DFT results

When the model's 12 Si atoms bonded to three O and one Si in the Si in a stack of SiO2 on Si(110) (model 2) is calculated with PBEsol on HSE06 geometries (remark: atoms' shifts narrowly missed their lab check; one small model of the interface; the frozen core made Si's shifts 12% too large in test molecules), the average Si 2p binding-energy shift in the initial-state approximation, referenced to the mean of the interior Si atoms is 1.12 eV, the min. initial-state Si 2p CLS (vs. Si interior average) is 0.73 eV and the highest Si 2p binding energy shift in the initial-state approximation, referenced to the average inside the silicon is 1.40 eV.

We ran B3LYP-D4/C-PCM on the intermediate in the aqueous cleavage of the Si-O bond of Si(OH)2-O in the ring Si(OH)2O(SiH2O) (a cluster model of strained SiO2) by F⁻ (3 further explicit waters, etchant at 1 mol/L, associative path; at this point: adduct) and found that its Si–O distance to the leaving group is 1.867 Å, its internuclear separation R(Si–F) of the new bond is 1.698 Å and its ∠(new bond, bond to LG) is 172 degrees.

We ran r²SCAN-D4/SMD//B3LYP-D4 on the aqueous cleavage of the Si-C bond of SiF3-CH3 (a cluster model of a low-k organosilicate) by water (4 further explicit waters, in pure water, an alternative to the lowest path found, associative path) (remark: this method missed its lab check) and found that its Gibbs free energy barrier at 25 °C (largest rise from the reactants or any preceding minimum) is 134.2 kJ mol⁻¹.

We ran r²SCAN+rVV10 on the reaction I(g) → I(surface) on initially clean NiSi(010) (Pnma setting, b the shortest axis) after adsorption of 0.9 I/nm² (1.13 nm² surface cell) (remark: not checked against measurements; the starting surface has a lower form) and found that its average ΔE of reaction over the coverage range from zero to the present coverage is -2.86 eV.

We ran RPBE on rescaled r²SCAN geometries on a freestanding NW (wire axis ∥ [111], D = 0.75 nm) of rhodium silicide in No. 198 (28 atoms/cell, cell formula Rh14Si14) (remark: partly reconstructed from the ideal cut) and found that its calculated band gap is 0.11 eV.

When Si2Cl6 adsorbed on a full inhibitor layer of (dimethylamino)trimethylsilane (bound by SiMe3(NMe2) + H* → SiC3H9* + C2H7N; 2.8 per nm²), less one molecule per cell, on amorphous SiO2 with 4.1 OH/nm² (1.45 nm² supercell) is calculated with transition-state theory on optB88-vdW//r²SCAN+rVV10 (remark: not checked against measurements; one patch of a glass that a learned potential made; the slab has a lower form; with estimated vibrations), the log10[k_des,mol (s⁻¹)] at 250 °C is 10.5, the log10[k_des,mol (s⁻¹)] at 400 °C is 11.9 and the log10[k_des,mol (s⁻¹)] at 550 °C is 12.8.

We ran DFT-PBEsol on 4-atom Co cluster on clean Si(100), p(2×2) asymmetric-dimer reconstruction (lowest total energy among the structures sampled, no cluster-surface reaction) (remark: the same calculation in r2SCAN+rVV10 missed its lab check; an atom lies within the surface; rests on an intact structure that is metastable against reacting with the surface; its magnetic state differs between methods; the flat form isn't level) and found that its energy per atom relative to the bulk metal is 0.44 eV and its cohesive energy per atom of the adsorbed cluster, including its bonding to the surface, vs. free atoms (positive = bound) is 5.38 eV.

When a freestanding NW (wire axis ∥ [100], D = 0.44 nm) of molybdenum in No. 229 (3 atoms per unit cell) is calculated with RPBE on rescaled r²SCAN geometries (remark: not checked against measurements; partly reconstructed from the ideal cut), the per-atom excess energy E_exc vs. bulk (0 K) is 2.497 eV per atom and the energy relative to bulk, normalised to the nominal surface area (T = 0 K) is 2.74 J m-2.

When H transfer to the surface, BHOC(CH3)(CHC(CH3)(O))* → BOC(CH3)(CHC(CH3)(O))* + H*, on Ru(0001) is calculated with optB88-vdW//rev-vdW-DF2 (remark: not checked against measurements), the ΔrE for separately adsorbed species is 0.02 eV.

We ran RPBE on Br2/TiN(100), clean surface (coverage 0.86 per nm², reacted: split into 2 × Br (on Ti), 1 Br-Br bond opened) and found that its shortest adsorbate–surface Br–Ti distance is 2.55 Å.

We ran DLPNO-CCSD(T)/CBS//B3LYP-D4 plus ωB97M-V/SMD solvation on the Ge–O bond-breaking reaction Ge(OH)3-OSiH3 + F⁻ in water (SiGe oxide cluster model) (plus 3 explicit H2O, etchant conc. 1 M, proceeding associatively) (remark: this method missed its lab check; the change with temperature is unreliable) and found that its log10(k_Eyring/s⁻¹) per bond at 80 °C with 1 mol/L etchant is 2.1.

When the reaction O-H* + MoO2Cl2 → O-MoO2Cl* + HCl at a full inhibitor layer of pivalic acid (bound by tBuCOOH + OH* → C5H9O2* + H2O; 3.6 per nm²), less one molecule per cell, on amorphous Al2O3 with 7.2 OH/nm² (in-plane cell area 1.11 nm², pressure of the gas 10 Pa) is calculated with transition-state theory on rev-vdW-DF2//r²SCAN+rVV10 (remark: not checked against measurements; from a constrained structure, not a true saddle; one patch of a glass that a learned potential made; the slab has a lower form; the true top may be higher; with estimated vibrations), the log10(net TOF / s⁻¹) at 250 °C, without competing reactions is -1.9, the log10(net TOF / s⁻¹) at 400 °C, without competing reactions is -1.5 and the log10(net TOF / s⁻¹) at 550 °C, without competing reactions is -1.2.